First-principles data

| Crystal | Space group | Theory | Result |
|---|---|---|---|
| Ta2Ni2Ga | Cmmm, orthorhombic | r2SCAN meta-GGA | V_zz at the Ta nucleus -5.10 ×10²¹ V/m²; Ta quadrupolar asymmetry parameter η_Q 0.80; magnitude of the Ta quadrupole coupling constant 391 MHz; highest-frequency Ta NQR line 78.1 MHz; V_zz at the Ni nucleus 4.27 ×10²¹ V/m²; Ni quadrupolar asymmetry parameter η_Q 0.70 |
| BaRhIn | P21/c | r2SCAN meta-GGA | V_zz at the In nucleus -22.8 ×10²¹ V/m²; In quadrupolar asymmetry parameter η_Q 0.47; magnitude of the In quadrupole coupling constant 426 MHz; highest-frequency In NQR line 69.7 MHz |
| Pd9AuTe2 | P4/mmm, tetragonal | r2SCAN meta-GGA | V_zz at the Te nucleus 1.14 ×10²¹ V/m²; Te quadrupolar asymmetry parameter η_Q 0.00 |
| Sc2CrGaC | P4/mmm, tetragonal | r2SCAN meta-GGA | V_zz at the C nucleus -0.58 ×10²¹ V/m²; C quadrupolar asymmetry parameter η_Q 0.00 |
| AgICl5 | P-1, triclinic | r2SCAN+rVV10 | V_zz at the I nucleus -172 ×10²¹ V/m²; I quadrupolar asymmetry parameter η_Q 0.01; magnitude of the I quadrupole coupling constant 2859 MHz; highest-frequency I NQR line 858 MHz |
| Ba2Cu2Al3 | C2/m | r2SCAN meta-GGA | V_zz at the Ba nucleus -22.7 ×10²¹ V/m²; Ba quadrupolar asymmetry parameter η_Q 0.77; magnitude of the Ba quadrupole coupling constant 129 MHz; highest-frequency Ba NQR line 70.8 MHz; V_zz at the Cu nucleus 2.32 ×10²¹ V/m²; Cu quadrupolar asymmetry parameter η_Q 0.19 |
| Rh14IrZn | Amm2, orthorhombic | r2SCAN meta-GGA | V_zz at the Zn nucleus -0.58 ×10²¹ V/m²; Zn quadrupolar asymmetry parameter η_Q 0.91; magnitude of the Zn quadrupole coupling constant 1.71 MHz; highest-frequency Zn NQR line 0.460 MHz |
| Sc6PtAs2S3 | C2/m, monoclinic | r2SCAN meta-GGA | V_zz at the As nucleus -0.82 ×10²¹ V/m²; As quadrupolar asymmetry parameter η_Q 0.46; magnitude of the As quadrupole coupling constant 6.19 MHz; highest-frequency As NQR line 3.20 MHz |